Calculated properties

TiV₃C₂P₂(112̄0) surface (P3m1, No. 156), slab thickness = 7.6 Å by HSE06 hybrid DFT -> N(E) within ~0.2 eV of E_F 0.366 states/eV per atom
BaTiPt (P4/nmm, No. 129) by GGA-PBEsol (remark: without LO-TO splitting) -> highest-frequency Γ mode without LO–TO splitting 264 cm⁻¹
Y3CuGa2Al3 (P31m), neutral Y-on-Ga antisite, 27-atom cell, from the pure elements by r2SCAN meta-GGA -> E_form 3.9 eV
Zr3HfTi2Pd6 (Cmmm) by WC -> calculated E_g 0.0 eV
Nb₂W(001) surface (I4/mmm, No. 139), slab thickness = 19.4 Å by r²SCAN+SOC -> specific surface energy 2.6 J/m²
Zr₃CuAl₃Si₂ (P6̄2m, No. 189) by r2SCAN meta-GGA -> unit cell dimension a 6.737 Å, c 3.794 Å, theoretical density 5.283 g cm⁻³, average nearest-neighbor distance 2.581 Å, minimum distance between any two atoms 2.525 Å
LiRaAgAs₂ (I4̄m2, No. 119), Pb_As defect, 1 in every 10 substituted by HSE06 hybrid DFT -> energy of substitution 1.2 eV
Ti₇VMo₄Co₄ (Immm, No. 71), small pair separation by PET-OMAD-S (machine-learned potential) -> pair interaction energy E_int (negative values indicate attraction) 0.002 eV
rhombohedral BiAlO₃ (R3c, No. 161), Pt_Al defect, 1 in every 8 substituted by DFT-LDA -> net μ_spin per cell 0.998 Bohr magnetons, maximum atom-resolved spin moment 0.556 Bohr magnetons
Pb₃S₂Se(010) surface (P2₁/m, No. 11), slab thickness = 6.3 Å by r2SCAN meta-GGA -> ionisation energy 4.7 eV
ZrIrGe (Pnma, No. 62) by r2SCAN meta-GGA -> formation energy -1.0 eV per atom
Cs₂KRbIn₄O₄ (P1, No. 1) by r2SCAN meta-GGA -> effective mass of electrons 0.49 m0